Relaxed structures from a DFT study of the gas-phase protolysis Ta((CH3)3CN)(N(CH3)2)3 + (CH3)3CNH2 → Ta((CH3)3CNH)((CH3)3CN)(N(CH3)2)2 + HN(CH3)2

They can include metastable forms and fragments. Learned potentials proposed many of the starting structures.

A free molecule (12 C, 31 H, 4 N and 1 Ta atoms, singlet), relaxed in ωB97X-D3(BJ):
48
pbc="F F F"
Ta 0.69 0.371 -0.329
C -0.442 -3.11 1.008
H -1.187 -2.571 0.404
H 0.073 -3.829 0.349
H -0.967 -3.68 1.793
C 0.564 -2.115 1.607
C 1.612 -2.865 2.44
H 1.141 -3.426 3.264
H 2.339 -2.157 2.868
H 2.163 -3.587 1.813
C -0.173 -1.106 2.495
H 0.537 -0.398 2.95
H -0.904 -0.528 1.906
H -0.722 -1.618 3.3
N 1.238 -1.371 0.536
H 1.857 -1.979 0.01
C -2.834 1.723 -1.803
H -2.658 2.567 -1.118
H -3.902 1.712 -2.078
H -2.239 1.894 -2.714
C -2.417 0.401 -1.139
C -3.226 0.188 0.15
H -4.309 0.177 -0.057
H -2.955 -0.769 0.62
H -3.017 0.996 0.869
C -2.66 -0.768 -2.107
H -3.726 -0.848 -2.376
H -2.077 -0.626 -3.03
H -2.342 -1.716 -1.646
N -1.014 0.465 -0.82
C 0.082 2.93 1.342
H 0.545 3.924 1.184
H -0.833 2.876 0.737
H -0.204 2.866 2.411
N 0.986 1.859 0.975
C 2.219 1.89 1.742
H 2.016 1.852 2.831
H 2.808 2.807 1.544
H 2.853 1.02 1.506
C 3.214 0.748 -1.77
H 3.476 0.651 -0.702
H 3.544 1.752 -2.1
H 3.811 -0.005 -2.318
N 1.789 0.55 -1.974
C 1.393 0.685 -3.361
H 1.648 1.687 -3.759
H 0.308 0.542 -3.456
H 1.902 -0.064 -3.997

The products' complex (14 C, 38 H, 5 N and 1 Ta atoms, singlet), relaxed in ωB97X-D3(BJ):
58
pbc="F F F"
Ta -0.146 -0.009 0.557
C -1.226 3.596 -1.098
H -0.429 3.996 -0.452
H -1.405 4.318 -1.912
H -2.143 3.515 -0.494
C -0.838 2.213 -1.649
C 0.457 2.324 -2.474
H 0.753 1.329 -2.843
H 1.277 2.726 -1.857
H 0.329 2.994 -3.339
C -1.966 1.693 -2.554
H -2.912 1.641 -1.994
H -2.116 2.358 -3.421
H -1.725 0.685 -2.924
N -0.631 1.3 -0.555
C 2.084 2.348 0.99
H 1.239 2.853 0.51
H 3.023 2.89 0.775
H 1.906 2.35 2.073
N 2.145 0.953 0.528
C 3.277 0.261 1.158
H 4.239 0.758 0.938
H 3.13 0.262 2.246
H 3.332 -0.784 0.827
C -1.948 -1.927 1.888
H -2.592 -1.48 2.67
H -0.96 -2.115 2.339
H -2.372 -2.916 1.627
N -1.838 -1.062 0.728
C -3.089 -0.948 0.015
H -3.419 -1.928 -0.385
H -2.981 -0.253 -0.826
H -3.9 -0.573 0.671
C 0.649 -0.092 3.491
H 1.424 0.516 4.006
H -0.033 -0.475 4.278
H 1.159 -0.968 3.052
N -0.054 0.656 2.476
C -0.771 1.793 3.005
H -0.096 2.506 3.527
H -1.546 1.489 3.739
H -1.272 2.336 2.191
C -0.139 -3.699 -0.472
H -1.101 -3.307 -0.118
H 0.433 -4.059 0.397
H -0.339 -4.553 -1.141
C 0.64 -2.602 -1.206
C -0.213 -2.063 -2.367
H 0.333 -1.276 -2.911
H -0.479 -2.863 -3.079
H -1.143 -1.623 -1.978
C 1.94 -3.199 -1.764
H 2.518 -2.433 -2.309
H 1.733 -4.025 -2.462
H 2.566 -3.592 -0.945
N 0.991 -1.508 -0.278
H 1.966 -1.29 -0.415
H 2.279 0.962 -0.479

The reactants' complex (14 C, 38 H, 5 N and 1 Ta atoms, singlet), relaxed in ωB97X-D3(BJ):
58
pbc="F F F"
Ta -0.27 -0.49 0.139
C -2.116 2.29 -2.298
H -1.134 2.713 -2.563
H -2.845 2.6 -3.065
H -2.426 2.718 -1.331
C -2.025 0.759 -2.194
C -1.576 0.172 -3.541
H -1.49 -0.923 -3.464
H -0.59 0.575 -3.824
H -2.293 0.412 -4.345
C -3.396 0.18 -1.807
H -3.709 0.575 -0.827
H -4.168 0.434 -2.552
H -3.33 -0.915 -1.723
N -1.064 0.409 -1.183
C 1.847 -1.562 -1.901
H 1.34 -0.801 -2.514
H 1.78 -2.525 -2.447
H 2.927 -1.305 -1.844
N 1.237 -1.646 -0.594
C 1.815 -2.699 0.213
H 1.687 -3.694 -0.26
H 2.901 -2.555 0.381
H 1.325 -2.75 1.199
C -2.634 -2.086 1.338
H -3.559 -2.021 0.729
H -2.622 -1.221 2.014
H -2.717 -3.006 1.952
N -1.445 -2.112 0.508
C -1.499 -3.247 -0.395
H -1.547 -4.204 0.163
H -0.613 -3.271 -1.044
H -2.394 -3.209 -1.049
C -1.53 1.489 2.218
H -2.454 1.196 2.759
H -1.012 2.238 2.853
H -1.829 1.981 1.281
N -0.693 0.345 1.935
C -0.259 -0.338 3.136
H -1.116 -0.702 3.738
H 0.351 0.312 3.796
H 0.352 -1.223 2.886
C 3.612 2.436 0.036
H 3.165 3.354 -0.378
H 4.023 1.846 -0.8
H 4.451 2.729 0.687
C 2.569 1.624 0.815
C 2.007 2.457 1.967
H 1.238 1.891 2.508
H 2.809 2.732 2.668
H 1.549 3.388 1.593
C 3.194 0.332 1.342
H 2.462 -0.247 1.924
H 4.052 0.558 1.995
H 3.546 -0.3 0.513
N 1.442 1.26 -0.083
H 0.866 2.074 -0.276
H 1.809 0.971 -0.985
